With SevenNet-l3i5+D3(BJ) (machine-learned potential), we obtain for orthorhombic Sr₂HfTiO₆ (space group No. 25) a ΔHf of -3.33 eV per atom.